First-principles data

Within revPBE0, Zn₂SnGeP₄ [I4̄, No. 82] is found to have a calculated Eg^dir of 2.708 eV.
Within hybrid DFT (HSE06), the cadmium zinc selenide CdZn₂Se₃ [Imm2, No. 44] (external pressure of 1 GPa) is found to have a calculated Eg^dir of 2.034 eV.
Within QSGW, Li2H6PtO6 [P-3] (-1.5% biaxial strain in the (0001) plane) is found to have a calculated Eg^dir of 6.581 eV.
Within RS-DDH, AlB₇N₈ [P3m1, No. 156] (+1% biaxial strain in (0001), no Poisson relaxation) is found to have a calculated Eg^dir of 6.698 eV.
Within evGW@r²SCAN, the lithium gold selenide Li₃AuSe₂ [R3̄c, No. 167] is found to have a calculated Eg^dir of 3.790 eV.
Within DD-RSH-CAM, LiCdPS4 [I-4] is found to have a calculated Eg^dir of 5.205 eV.
Ga2AlP3 [I-4m2] (at 6 GPa) was studied in DFT-PBEsol, where its calculated Eg^dir equals 1.588 eV.
Within DFT-PBEsol, Sr3CaBr8 [I4/mmm] (-1.5% uniaxial strain along [001]) is found to have a calculated Eg^dir of 3.929 eV.